elementary step HCOO* + * → HCO* + O* on Mo(110)
functional: harmonic transition-state theory on r2SCAN+rVV10//rev-vdW-DF2
remark: the same calculation in rev-vdW-DF2 missed its lab check on barriers
decadic logarithm of the forward rate coefficient in s⁻¹ at 200 °C: 10.7
decadic logarithm of the forward rate coefficient in s⁻¹ at 300 °C: 11.1
decadic logarithm of the forward rate coefficient in s⁻¹ at 400 °C: 11.4
log10 of the reverse rate constant in s⁻¹ at 300 °C, per site at unit coverages: -3.3

the reaction Ru(C2H5)(CO)2* → Ru(C2H5)(CO)* + CO* on Ru(10-11)
functional: harmonic transition-state theory on RPBE//rev-vdW-DF2
decadic logarithm of the forward rate coefficient in s⁻¹ at 200 °C: 12.8
decadic logarithm of the forward rate coefficient in s⁻¹ at 300 °C: 12.8
decadic logarithm of the forward rate coefficient in s⁻¹ at 400 °C: 12.8
log10 of the reverse rate constant in s⁻¹ at 300 °C, per site at unit coverages: 9.7

reaction Rh(acac)(CO)2* + O* → Rh(CO)2* + CH3C(O)2CHC(CH3)O* on Rh(111) precovered with 5.1 O per nm², 1.57 nm² cell, acac: acetylacetonate
functional: harmonic transition-state theory on optB88-vdW//rev-vdW-DF2
remark: the same calculation in rev-vdW-DF2 missed its lab check on clean surfaces' barriers; the barrier may be too low, as DFT didn't follow the whole path; DFT didn't follow the whole path; may be too fast, as any rise to the separated fragments isn't counted
log10 of the forward rate constant in s⁻¹ at 200 °C, per site at unit coverages: -4.7
log10 of the forward rate constant in s⁻¹ at 300 °C, per site at unit coverages: -1.6
log10 of the forward rate constant in s⁻¹ at 400 °C, per site at unit coverages: 0.7